Calculated properties

TaNb2WS8 (space group P-6m2) by r2SCAN+D3(BJ) -> unit cell dimension a 3.287 Å, lattice constant c 24.54 Å
Bi2 Cu1 Zr6 (space group P31m), As at the Bi position, substituted fraction x = 1/6 by DFT-r2SCAN -> unit cell dimension a 7.764 Å, lattice constant c 3.791 Å, mean dopant–neighbour distance over the 9 closest atoms 2.937 Å, change in cell volume per atom -2.004 %
RuCu, (11-20) film, about 8 Å thick by DFT-PBEsol -> unit cell dimension a 4.293 Å, lattice parameter b 4.510 Å, average nearest-neighbor distance 2.479 Å, thickness t measured between outermost atomic centres 6.221 Å
hexagonal close-packed Ba by DFT-r2SCAN -> unit cell dimension a 4.515 Å, lattice constant c 7.488 Å
Zr5Cu2Al (space group C2/m), Si substituting for Al, 1 in 4 by DFT-r2SCAN -> unit cell dimension a 6.104 Å, lattice parameter b 6.104 Å, lattice constant c 8.669 Å, mean dopant–neighbour distance over the 12 closest atoms 3.044 Å, change in cell volume per atom -0.815 %
Co2 Si1 Ti1, (110)-oriented film, ≈8-Å-thick layer by DFT-PBEsol -> unit cell dimension a 4.018 Å, lattice parameter b 5.683 Å, average nearest-neighbor distance 2.374 Å, thickness t measured between outermost atomic centres 6.206 Å
Al5 Ba1 Sc4 (space group P4/mmm), Ga at the Al position (site 3 of 3), substituted fraction x = 1/20 by DFT-r2SCAN -> unit cell dimension a 3.494 Å, lattice constant c 17.76 Å, mean dopant–neighbour distance over the 14 closest atoms 3.132 Å, change in cell volume per atom -0.128 %
ordered NbAs0.5P0.5 (space group C2), Mo at the Nb position (site 5 of 5), substituted fraction x = 1/16 by DFT-r2SCAN -> unit cell dimension a 10.72 Å, lattice parameter b 11.56 Å, lattice constant c 4.802 Å, mean dopant–neighbour distance over the 6 closest atoms 2.548 Å, change in cell volume per atom -0.629 %
ordered Cd0.5Hg0.5Se0.5Te0.5 (space group Pmc21) by DFT-HSE06 -> unit cell dimension a 4.504 Å, lattice parameter b 7.774 Å, lattice constant c 7.361 Å, crystallographic density Dx 6.695 g cm⁻³, average nearest-neighbor distance 2.716 Å, min. internuclear distance 2.680 Å
Pd2 Rh1 Sn3 Y3 (space group P31m), Bi at the Sn position, substituted fraction x = 1/9 by DFT-r2SCAN -> unit cell dimension a 7.529 Å, lattice constant c 3.964 Å, mean dopant–neighbour distance over the 12 closest atoms 3.173 Å, change in cell volume per atom 1.022 %
Ti3Ni3Ge2Si (space group P-62m) by DFT-r2SCAN -> unit cell dimension a 6.175 Å, lattice constant c 3.657 Å, crystallographic density Dx 6.780 g cm⁻³, average nearest-neighbor distance 2.441 Å, min. internuclear distance 2.359 Å
Ag2 O4 Si1 Zn1 (space group Pc), Cd at the Zn position, substituted fraction x = 1/4 by DFT-HSE06 -> unit cell dimension a 5.516 Å, lattice parameter b 5.606 Å, lattice constant c 8.850 Å, mean dopant–neighbour distance over the 4 closest atoms 2.154 Å, change in cell volume per atom 2.214 %
Ba2AgIn7 (space group C222), Sn substituting for In (site 1 of 5), 1 in 21 by DFT-r2SCAN -> unit cell dimension a 6.931 Å, lattice parameter b 6.954 Å, lattice constant c 12.16 Å, mean dopant–neighbour distance over the 4 closest atoms 2.919 Å, change in cell volume per atom 0.041 %
half-Heusler ErAuPb, Al at the Pb position, substituted fraction x = 1/8 by DFT-PBEsol -> unit cell dimension a 6.744 Å, mean dopant–neighbour distance over the 4 closest atoms 2.750 Å, change in cell volume per atom -1.493 %
NiCu5Al4 (space group P3m1), Si substituting for Al (site 1 of 4), 25% Si by DFT-PBEsol -> unit cell dimension a 2.649 Å, lattice constant c 20.92 Å, mean dopant–neighbour distance over the 12 closest atoms 2.650 Å, change in cell volume per atom -1.709 %
Mo5Ag (space group C2/m) by DFT-r2SCAN -> unit cell dimension a 9.465 Å, lattice parameter b 4.485 Å, lattice constant c 5.509 Å, crystallographic density Dx 10.25 g cm⁻³, average nearest-neighbor distance 2.679 Å, angle β between the conventional lattice vectors a and c 125.5 °